Calculations on MoO2Cl2 adsorbed on a full inhibitor layer of butanethiol (bound by BuSH + F* → C4H9S* + HF; 4.2 per nm²) on amorphous HfO2 with 6.7 F per nm² (1.19 nm² cell) with transition-state theory on r²SCAN+rVV10 (remark: not checked against measurements; one patch of a glass that a learned potential made; the slab has a lower form; with estimated vibrations) yield an E_a(molecular desorption, 400 °C) in the Arrhenius rate law of 0.90 eV, a log10 of the prefactor of molecular desorption in s⁻¹ at 400 °C of 18.0, a lg(k_des/s⁻¹), molecular desorption, T = 250 °C of 9.3, a lg(k_des/s⁻¹), molecular desorption, T = 400 °C of 11.3 and a lg(k_des/s⁻¹), molecular desorption, T = 550 °C of 12.5.
Calculations on tris(dimethylamino)silane adsorbed on a full inhibitor layer of aniline (bound by aniline → C6H6N* + ½ H2; 2.7 per nm²) on bare tungsten(110) (surface cell area 1.48 nm²) with transition-state theory on optB88-vdW//r²SCAN+rVV10 (remark: not checked against measurements; with estimated vibrations) yield an E_a(molecular desorption, 250 °C) in the Arrhenius rate law of 0.88 eV, a lg(k_des/s⁻¹), molecular desorption, T = 150 °C of 7.8, a lg(k_des/s⁻¹), molecular desorption, T = 250 °C of 9.9 and a lg(k_des/s⁻¹), molecular desorption, T = 350 °C of 11.2.